DFT results

## tetragonal VNi₃(101) grown on pyrochlore La₂Zr₂O₇(110)
r2SCAN+rVV10 results
shortest interfacial contact distance: 1.83 Å
interface dipole barrier: 1.18 eV

## cubic ScAl₃(100) grown on orthorhombic SiSe₂(110)
r2SCAN+rVV10 results
shortest interfacial contact distance: 2.76 Å
interface dipole barrier: 0.08 eV

## cubic LaRu₂(100) grown on tetragonal BaTe₃(001)
r2SCAN+rVV10 results
shortest interfacial contact distance: 2.62 Å
interface dipole barrier: -1.41 eV

## Im-3m Mo(111) on P-3m1 HfSe2(0001)
r2SCAN+rVV10 results
shortest interfacial contact distance: 2.42 Å
interface dipole barrier: -1.02 eV